First-principles data

We ran r2SCAN+rVV10 on LiMnAs in P4/nmm and found that its conduction-band effective mass is 0.73 m0.

We ran r²SCAN on Li₄SrN₂ in I4₁/amd and found that its atomic volume is 14 Å3/atom.

We ran a calculation of effective masses (r2SCAN on HSE06's structure, without spin-orbit coupling) on Cd3SiO5 in R3m and found that its direction-averaged hole mass is 6.94 m0, its electron density-of-states effective mass is 0.38 m0, its electron effective mass in the lightest direction is 0.37 m0, its heaviest principal electron mass is 0.43 m0, its splitting between the lowest and next conduction bands at the conduction band minimum is 4.27 eV and its hole density-of-states effective mass is 15.45 m0.

When SrPH in R3m is calculated with r²SCAN, the volumetric mass density is 3.16 g cm⁻³ and the energy above the convex hull of competing phases is -70 meV per atom.

When NaLuO₂ in R3̄m is calculated with r2SCAN+rVV10, the E_f is -3.1 eV atom⁻¹.

When YHfF₇ in P2₁ is calculated with r²SCAN, the ε_elec from r2SCAN is 2.19.

We ran r2SCAN+rVV10 on LaNiSnH₂ in P6₃/mmc and found that its magnetization M is 0.0 μ_B/atom.

We ran r2SCAN+rVV10 on LaMgAsI₂ in P3m1 and found that its conduction-band effective mass is 0.90 m0.